We ran revPBE on Hf4CN3 (Pm-3m) and found that its mean atomic volume is 12.1 Å³/atom.
When TiSiC2 (R3m) ((0001) plane strained biaxially by +1.5%) is calculated with PBEsol, the mean atomic volume is 11.8 Å³/atom.